First-principles data

Calculations on Ga7Mg2 (#162) with r²SCAN yield a CIE L* of 91, an a* of 1, a CIE 1976 b* coordinate of -3 and a chroma in the CIE L*a*b* colour space of 3.

Calculations on MgZrMo (P4/nmm) with r²SCAN yield a reflectance dip wavelength of 670 nm and a reflectance at the local minimum of the reflection spectrum of 55 %.

Calculations on Tl2CuUBr8 (P2/m) with HSE06 yield a calculated band gap of 1.28 eV.

With r²SCAN, we obtain for PdLaSr (#12) a ΔHf of -0.48 eV atom⁻¹.